At the r2SCAN+U shifted to the HSE06 gap level, HoYCr2O8 [F222] (remark: 4f levels left out) shows a theoretical offset of the absorption onset above the band gap of 0.34 eV, a photon energy at which the direct absorption coefficient reaches 10 μm⁻¹ of 2.34 eV, an absorption coefficient at 589 nm from direct transitions of 0.00 per μm and a theoretical maximum power conversion efficiency of a 0.5 μm thick solar cell from direct absorption of 9.3 %.
At the r²SCAN level, the 99Ru Mössbauer spectrum of Ta2Ru5Rh [Pbam] shows an average isomer shift relative to Ru metal of 0.02 mm/s.
According to r²SCAN, Ca3PtN [Pnma, no. 62] has a number of 5d electrons per platinum atom in filled states of 9.6, an EF-referenced center of mass of the occupied Pt 5d partial DOS of -2.80 eV, a number of 2p electrons per nitrogen atom in filled states of 4.9 and an EF-referenced center of mass of the occupied N 2p partial DOS of -2.01 eV.
At the r²SCAN level, ScPd5Ag2 [I4/mmm, no. 139] (remark: metallic, and in good metals electrons carry most of the heat) shows a bulk-to-shear modulus ratio of 2.85, a longitudinal sound velocity of 4.56 km s⁻¹, a transverse sound velocity of 2.23 km s⁻¹, a mean acoustic wave velocity of 2.50 km s⁻¹, a Debye temperature of 296 K and a minimum lattice thermal conductivity κ_min of 0.79 W/(m·K).
According to r²SCAN, MoNi5 [P-62m] has a magnetisation μ0M of 0.12 T and a spin polarization of the density of states at the Fermi level of -21 %.
In the lab, SiC (F-43m) shows a smallest direct gap of 6.0 eV (cubic, 300 K). At the GW (G₀W₀@r2SCAN) level, 3C-SiC [F-43m, no. 216] shows a theoretical minimum direct band gap of 6.01 eV, a quasiparticle weight at the valence band maximum of 0.80 and a Z_CBM of 0.83.
According to r²SCAN, BaMo3As3 [P63/m] has a number of 4p electrons per arsenic atom in filled states of 3.9 and an EF-referenced center of mass of the occupied As 4p partial DOS of -2.44 eV.
At the r²SCAN level, Ca3SiP4 [Pnma] shows a bandgap pressure coefficient αP of -18.5 meV/GPa, a theoretical hydrostatic deformation potential of the gap (dE_g/dlnV) of 0.99 eV, a theoretical direct band gap deformation potential ∂Eg,dir/∂ln V of 0.99 eV and a bulk modulus B of 53.4 GPa.
At the r²SCAN level, Sc2FeRu2Rh3B2 [Pbam, no. 55] shows a V/N of 13 Å^3/atom.
At the r²SCAN level, MgAg3Zn2 [P4/mmm, no. 123] shows an E_f of -0.1 eV/atom.
At the r2SCAN+rVV10 level, Fr5AgPoO2 [P4/mmm, no. 123] shows a ⟨q_Bader⟩(Fr) of 0.75 e, a ⟨q_Bader⟩(Ag) of 0.20 e, a ⟨q_Bader⟩(Po) of -1.36 e and a ⟨q_Bader⟩(O) of -1.29 e.
At the r²SCAN level, Y2Cu3GaAl4 [P-4m2, no. 115] shows a DOS(EF) of 0.34 per eV per atom.
According to r²SCAN, Ta3RuRh2 [P4/mmm, no. 123] has a V/N of 16 Å^3/atom.
According to r2SCAN+rVV10, SrOs2O8 [C2/m] has a density of states at the Fermi level with spin-orbit coupling of 0.49 per eV per atom.
According to HSE06, BaAsH [P2_1/m, no. 11] has a theoretical band gap Eg of 1.1 eV.
At the r2SCAN+rVV10 level, Te2Se [R3m, no. 160] shows an electron effective mass in the ab plane of 0.13 m0 and an electron effective mass along the c axis of 0.25 m0.
At the r²SCAN level, Ba2AgZn3Sn4 [P-4m2, no. 115] shows a DOS(EF) of 0.28 per eV per atom.
According to r2SCAN+U, Ti2VO5 [C2/c, no. 15] has an E_f of -3.0 eV/atom.
According to r2SCAN+rVV10, Ca3Sn2S7 [P6_3, no. 173] has an electron effective mass along the c axis of 1.4 m0.
According to r²SCAN, Mn3Co4Ge6 [Cmm2, no. 35] has a V/N of 13 Å^3/atom.
According to r²SCAN, Zn2CrN3 [Cmc21] has a worst-axis ρ0λ of 231 ×10⁻¹⁶ Ω m² and a transport spin polarisation of 100 %.
According to r2SCAN+rVV10, Na2Pb3US6 [C2/m, no. 12] has a me* (DOS) of 11 m0, a conduction-band effective DOS at room temperature of 8.8e+20 cm^-3, a gap to the next-higher conduction band in the same spin channel of 0.02 eV, a mh* of 12 m0, a DOS effective mass m*_DOS (holes) of 6.1 m0 and an effective valence band density of states (300 K) of 3.8e+20 cm^-3.
According to r²SCAN, Ba6PdPtIn [P312, no. 149] has a ⟨q_Bader⟩(Ba) of 0.98 e, a ⟨q_Bader⟩(Pd) of -1.78 e, a ⟨q_Bader⟩(Pt) of -1.95 e and a ⟨q_Bader⟩(In) of -2.15 e.
At the r²SCAN level, Ni3Sn2Se2 [R-3m, no. 166] shows a number of 4p electrons per selenium atom in filled states of 4.5 and an EF-referenced center of mass of the occupied Se 4p partial DOS of -4.45 eV.
At the r²SCAN level, Ba6Ge5N2 [Pmmn] shows a Ba 5d PDOS at EF (states/eV/Ba atom) of 0.18, a Ge 4s PDOS at EF (states/eV/Ge atom) of 0.003, a Ge 4p PDOS at EF (states/eV/Ge atom) of 0.23 and a N 2p PDOS at EF (states/eV/N atom) of 0.056.
According to r²SCAN, PdPt12Sn3 [P4/mmm, no. 123] has an ε″ (interband, 0.5 eV) of 75, an ε″ (interband, 0.75 eV) of 43, an ε″ (interband, 1 eV) of 40, an ε″ (interband, 1.25 eV) of 45, an ε″ (interband, 1.5 eV) of 44 and an ε″ (interband, 2 eV) of 27.
According to r2SCAN+U, Ni3O2(BO3) [P2/m] has an average Bader volume of Ni of 8.2 Å3, an average Bader volume of B of 1.5 Å3 and an average Bader volume of O of 11.2 Å3.
According to r2SCAN+rVV10, K7O2BrCl2 [I4/mmm] has a nearest-neighbour bond length d(K–O) of 2.49 Å, a nearest-neighbour bond length d(K–Cl) of 3.12 Å and a nearest-neighbour bond length d(K–Br) of 3.60 Å.
According to r²SCAN, WH [P6_3/mmc, no. 194] has a L* (CIELAB colour) of 75, an a* value of -1, a b* of -2 and a chroma (C*ab) of 2.
At the r²SCAN level, RbLiTlF5 [C2/c, no. 15] shows an E_hull of 36 meV atom⁻¹, an E_coh of 3.66 eV/atom, a ρ of 4.68 g/cc and a formation energy with SOC of -2.542 eV/atom.
According to r²SCAN, Na2Hg(HF2)F4 [Pnnm, no. 58] has a nearest-neighbour bond length d(H–F) of 1.14 Å, a nearest-neighbour bond length d(Hg–F) of 2.05 Å and a nearest-neighbour bond length d(Na–F) of 2.27 Å.
At the r²SCAN level, Sr4Mg3Zn2 [C2/m, no. 12] shows a real part of the dielectric function at 633 nm of -11 and an imaginary part of the relative permittivity at 633 nm of 9.2.